Calculated properties

a film of hexagonal CdS(10-10) on SrGd2O4(100) was studied in r2SCAN+rVV10 with HSE06 band edges (remark: 4f levels left out), where its valence band step from SrGd2O4 to CdS equals -0.43 eV and its conduction band step from SrGd2O4 to CdS equals -3.33 eV.
Within DFT-HSE06, a film of cubic ZnS(110) on CuAlS2(110) is found to have a valence band step from CuAlS2 to ZnS of -0.72 eV.
Within r2SCAN+rVV10 with HSE06 band edges, I-42d AgInS2(110) on I-42d CdSiAs2(110), fit 3 (remark: this method missed its lab check) is found to have a valence band step from CdSiAs2 to AgInS2 of -0.80 eV and a conduction band step from CdSiAs2 to AgInS2 of -0.80 eV.
Within r2SCAN+rVV10, SnO2(100) deposited on Ta3N5(001) is found to have a work of separation W_sep of 1.05 J/m2, a shortest interfacial contact distance of 2.06 Å and an interface dipole (ID) of 0.86 eV.